DFT results

Within r2SCAN on r2SCAN+rVV10 geometries, a surface O atom (bonded to 2 Si, and to Hf of the adsorbate; 2.4 Å below the adsorbate-free surface's top heavy atom) beside intact adsorbed Hf(OMe)4 on amorphous SiO2 with 4.1 Si-CH3 per nm² (coverage 0.69 per nm²) (remark: one small patch, and a learned potential made the glass) is found to have a Bader effective charge of oxygen in the ground state of -1.58 e and a q_Bader(O) with the core hole (hole charge included) of -0.92 e.
substitutional Cl on the Te site in freestanding GaTe monolayer was studied in HSE (remark: a lower bound, as the guest's own compounds aren't counted; not checked against measurements), where its neutral-state formation energy, Ga-rich, relative to Cl2 gas for Cl equals -0.39 eV and its neutral-state formation energy, Te-rich, relative to Cl2 gas for Cl equals 0.54 eV.
Mg-doped wurtzite ZnO with Mg on 50% of cation sites ((0001) film at 0% biaxial strain, one quasi-random Zn24Mg24O48 cell, uniform polarization reversal through the layered hexagonal structure) was studied in r²SCAN, where its spontaneous polarization Ps (half the switched charge along c) equals 80.5 μC cm⁻².
Within PBEsol ΔSCF on r2SCAN geometries, P on Al's site in alpha-Al2O3 (space group R-3c) (charge +2, atom: O with 1 P at 1.69 Å and 3 Al at 1.96 to 2.24 Å, 1.7 Å from the defect) (remark: such values missed their lab check) is found to have a binding-energy shift of the O 1s photoemission peak from its position in the defect-free material of 1.63 eV.
Within r²SCAN, layered hexagonal ZnO alloyed with Mg (16.7% of the cation sublattice), flat layers imposed (clamped to the wurtzite phase's (0001) plane at +2% biaxial strain, one quasi-random Zn40Mg8O48 cell) (remark: not checked against measurements) is found to have an a-axis lattice constant of 3.306 Å and a unit-cell edge c of 4.652 Å.
Within PW6B95-D3(BJ)//ωB97X-D3(BJ), the reactant complex of the gas-phase reaction Si(CH3)2(N(CH3)2)2 + cyclo[NHSiH2NHSiH2] → Si(CH3)2(N(CH3)2)(cyclo[NSiH2NHSiH2]) + HN(CH3)2 (singlet; second reactant: a molecular model of a silazane ring of two Si; surface modeled: silicon nitride) (remark: not checked against measurements; a structure keeps a stray imaginary mode) is found to have an enthalpy relative to the separated reactants at 298 K of -26.6 kJ mol⁻¹.
Within r2SCAN-D4//ωB97X-D3(BJ), gaseous CHCl2Br (name: bromodichloromethane) (remark: not checked against measurements) is found to have an adiabatic electron affinity (AEA) with the anion as a loose complex of fragments of 1.50 eV and a vertical photodetachment energy of the anion (loosely associated fragments) of 3.47 eV.
wurtzite GaN doped with Be on 18.8% of cation sites and charge-compensated by vacancies on 6.25% of the N sites (stress-free, one quasi-random Ga39Be9N45 cell) was studied in HSE (remark: not checked against measurements), where its longitudinal acoustic velocity along c (open circuit) equals 8.09 km s⁻¹.
the gas-phase reaction Zn(iPr-amd)(C2H5) → Zn(C2H5) + iPr-amd (iPr-amd: N,N'-diisopropylacetamidinate) was studied in ωB97M(2)//PBE0-D3(BJ) (remark: not checked against measurements), where its 298 K enthalpy of reaction equals 372.5 kJ mol⁻¹.
Within HISS, an O vacancy near the interface of Si4O5N2 on Si(001) (0.6 Å into the amorphous Si4O5N2 from interface 1, at a site bonded to 2 Si) (remark: one site in one model; shallow levels aren't counted) is found to have an equilibrium charge state for any Fermi level position in the Si gap of 0.00 e.
An O atom (bonded to 2 In and 1 Ga; to 2 In, 1 Ga and 1 Zn without the defect; 2.71 Å from the defect) at an O vacancy holding one H (charge -1; as H on metal; the missing O was bonded to 3 In and 1 Ga; nearest metals Ga at 1.6 Å, In at 2.2 Å, In at 2.4 Å, In at 2.5 Å and Ga at 3.4 Å) in In-Ga-Zn oxide (amorphous, 2:1:2 metal atomic ratio) was studied in r²SCAN (remark: such values missed their lab check; a learned potential made the glass; it may ionize in a larger cell; metals trap two of the electrons, and in HSE06 such forms are almost never as stable as charge +1; includes a lasting rearrangement of the glass), where its ¹⁷O quadrupolar coupling constant C_Q equals 3.77 MHz and its EFG tensor asymmetry equals 0.44.
Within r2SCAN+rVV10//rev-vdW-DF2, the step SiCl* + H* → HCl* + Si* on the (110) facet of W (remark: the same calculation in rev-vdW-DF2 missed its lab check; only an estimate, as no saddle converged) is found to have an activation energy Ea (reference: reactants adsorbed separately) of 2.58 eV.
The reaction CHO2* + H2O → HCOOH + OH* at a full inhibitor layer of HCOOH (bound by HCOOH + NH2* → CHO2* + NH3; 4.3 per nm²) on amorphous Si3N4 with 4.3 NH2 and 4.3 NH per nm² (1.16 nm² cell, gas at 10 Pa) was studied in transition-state theory on HSE06-D3(BJ)//r2SCAN+rVV10 (remark: r2SCAN+rVV10 missed its lab check on layers' densities and losses; its edge-sharing tetrahedra may be unusually reactive; one patch of a glass that a learned potential made; the slab has a lower form), where its activation energy for reaction out of the adsorbed state from the Arrhenius equation at 250 °C equals 0.69 eV, its log10 of the rate constant from the adsorbed state in s⁻¹ at 250 °C equals 4.3, its log10 of the reverse rate constant in s⁻¹ at 250 °C equals 7.8 and its log10 of the reaction probability per surface collision at 250 °C equals -7.8.
Within RPBE//rev-vdW-DF2, the reaction Ti(CH3CH(CH2)CH3)(N(CH3)2)2Cl* → Ti(CH3C(CH2)CH3)(N(CH3)2)2Cl* + H* on Al-terminated Al3Ti(110) (remark: further bonds break past the saddle) is found to have an activation barrier relative to the adsorbed reactant of 1.11 eV.
Within PBE0-D3(BJ)//ωB97X-D3(BJ), the reaction SiCl2(NH2)(g) + e⁻ → SiCl2⁺(g) + NH2⁻(g) + e⁻ (remark: not checked against measurements) is found to have a thermochemical onset at 0 K of 11.75 eV.
Within r2SCAN+rVV10, a free-standing (001)-cut membrane of rutile-structured TiO2 (P42/mnm) comprising 10 cationic layers (2×2 cell, with 8 H2O taken up on each face per 84 Å² cell) (remark: not checked against measurements) is found to have an effective coordination number (ECN) in cation layer 1 from the surface, top and bottom averaged of 5.2, an effective coordination number (ECN) in cation layer 2 from the surface, top and bottom averaged of 5.8, an effective coordination number (ECN) in cation layer 3 from the surface, top and bottom averaged of 5.9, an effective coordination number (ECN) in cation layer 4 from the surface, top and bottom averaged of 5.9 and an effective coordination number (ECN) in cation layer 5 from the surface, top and bottom averaged of 6.0.